First-principles data

Compound & Symmetry & Case & Functional & Remark & Result & observed \\
\hline
IrNiTb$_{2}$ & P2$_{1}$/m, no. 11 & - & r²SCAN & 4f moments left out & magnetic moment 0.00 μB/atom & - \\
CrAl$_{24}$Y$_{7}$O$_{48}$ & C2, no. 5 & - & r²SCAN & the magnetic order is undecided & magnetic moment 0.04 μB/atom & - \\
CuUSb$_{2}$ & P2$_{1}$/m, no. 11 & - & r²SCAN & the magnetic order is undecided & largest atomic moment 2.56 μB; magnetisation 0.33 T; size of the spin polarisation at Fermi level 69 % & - \\
Mo$_{2}$O$_{3}$ & R$\bar{3}$c, no. 167 & element: O & r2SCAN+U & - & energy of a vacancy of O in a face 4.68 eV & - \\
WLa$_{2}$SrO$_{7}$ & P2$_{1}$/c, no. 14 & - & HSE & - & calculated band gap 4.64 eV & - \\
CaCu6In6 & Immm & (103) surface & r²SCAN & - & surface energy 0.95 J/m2 & - \\
cubic perovskite MoBaO$_{3}$ & Pm$\bar{3}$m, no. 221 & - & r²SCAN & - & formation energy -2.64 eV/atom & formation enthalpy = -1234 kJ/mol \\
SnHf$_{2}$Sb$_{3}$(001) slab & Pmn2$_{1}$, no. 31 & - & r2SCAN+rVV10 & - & surface energy 1.25 J/m2 & - \\
wurtzite GaN & P63mc & Zn on Ga's site & r2SCAN, against HSE06's band edges & - & defect's deepest level, from the nearer band edge 0.57 eV; defect's acceptor level, above the valence-band top 0.57 eV & - \\
Sc2AsTe & R-3m & - & r2SCAN+rVV10 & - & shear modulus 53 GPa; Young's modulus 131 GPa & - \\
Rb$_{3}$As(10$\bar{1}$0) slab & P6$_{3}$/mmc, no. 194 & - & RPBE & relaxed again to a volume 13% larger than its try's & adsorption energy of H by RPBE -0.23 eV; adsorption energy of O by RPBE 0.44 eV; adsorption energy of H less that of O by RPBE -0.67 eV & - \\
RuYO$_{3}$(121) slab & Pnma, no. 62 & - & r²SCAN & - & surface energy 1.59 J/m2 & - \\
Sc3Rh4Cu & P4/mmm & - & r²SCAN & - & bulk modulus 158 GPa & - \\
Ga4Sb2S9 & P21/m & - & DD-RSH-CAM with spin-orbit coupling & - & calculated band gap 1.86 eV & - \\
Ga2GeO5 & Cmcm & - & a calculation of effective masses (r2SCAN on HSE06's structure, without spin-orbit coupling) & - & holes' distance to the next band at their edge 0.32 eV & - \\
La$_{2}$Si$_{3}$ & P$\bar{1}$, no. 2 & - & r²SCAN & - & volume 24.2 Å³/atom & - \\
InAg$_{6}$Sr$_{2}$ & P$\bar{3}$m1, no. 164 & - & revTPSS & - & formation energy -0.16 eV/atom & - \\
La$_{2}$C(10$\bar{1}$7) slab & R$\bar{3}$m, no. 166 & - & r2SCAN+rVV10 & - & work function 2.51 eV & - \\
KSi$_{2}$P$_{3}$ & C2/c, no. 15 & zinc substituting for silicon (Zn$_{Si}$) & r2SCAN, against HSE06's band edges & - & defect's acceptor level, above the valence-band top 1.01 eV; defect's deepest level, from the nearer band edge 0.67 eV & - \\
LaBN & Cmcm & - & r²SCAN & - & calculated band gap 0.00 eV & - \\
Ga$_{15}$RuGe$_{4}$Sb$_{8}$Te$_{4}$(001) slab & Cm, no. 8 & - & r2SCAN+rVV10 & - & surface energy 0.75 J/m2 & - \\
MnCa$_{2}$F$_{6}$ & P$\bar{3}$m1, no. 164 & - & r2SCAN+U & - & shear modulus 40 GPa; Young's modulus 106 GPa & - \\
AgCaF$_{3}$ & R3c, no. 161 & - & r²SCAN & - & magnetic moment 0.00 μB/atom & - \\
CaTiSiO5 & C2/c & - & r²SCAN & - & bulk modulus 136 GPa & bulk modulus = 131.4 GPa (titanite structure, A2/a, isothermal, high-pressure phase, fit to data above 3.6 GPa, K' fixed at 4, high-pressure X-ray diffraction) \\
MoZn$_{35}$O$_{36}$ & Cm, no. 8 & - & r²SCAN & - & density 5.73 g/cm³; cohesive energy 3.81 eV/atom & - \\
GeO & P212121 & interstitial O & the study of a defect (r2SCAN, against HSE06's band edges) & - & defect's formation energy in mid-gap, under the growth that favours it 0.78 eV; interstitial's formation energy in mid-gap, from its element -1.95 eV & - \\
AlBe$_{4}$Ir & F$\bar{4}$3m, no. 216 & - & G₀W₀@r2SCAN & - & calculated band gap by G0W0 1.12 eV & - \\
Sr$_{3}$AuZr$_{4}$As$_{8}$O$_{32}$(101) slab & P1, no. 1 & - & GGA-PBEsol & may be polar & surface energy 0.47 J/m2 & - \\
Re$_{2}$ZrHf(110) slab & Fm$\bar{3}$m, no. 225 & - & r²SCAN & - & surface energy 2.66 J/m2 & - \\
Ni$_{6}$NbHf & Pmm2, no. 25 & - & r²SCAN & - & shear modulus 79 GPa; Young's modulus 212 GPa & - \\
Pt5ZnAl2 & Cmmm & (221) surface & RPBE & - & work function 4.94 eV & - \\
Bi$_{9}$In$_{6}$K$_{11}$ & P$\bar{1}$, no. 2 & - & r2SCAN+rVV10 & - & magnetic moment 0.00 μB/atom & - \\